{"formula": "clean (010) face of orthorhombic NiSi (Pnma, shortest axis b)", "case": "surface Ni atom (bonded to 4 Si, and to Ge of the adsorbate; 0.1 Å above the adsorbate-free surface's top heavy atom) beside reacted GeCl4 (split into Cl3Ge (on Ni and Si) and Cl (on Si)), adsorbed at an areal density of 0.89/nm²", "xc": "r2SCAN ΔSCF on r2SCAN+rVV10 geometries", "remark": "its lab check passed, but had no case like this; the thin slab distorts; the surface is metastable, as it has a lower form; other products may be lower", "ΔBE(Ni 2p3/2) vs. the substrate peak [eV]": -0.34, "initial-state contribution to the Ni 2p3/2 core-level shift relative to the substrate peak [eV]": -0.38, "final-state contribution to the Ni 2p3/2 core-level shift relative to the substrate peak [eV]": 0.04}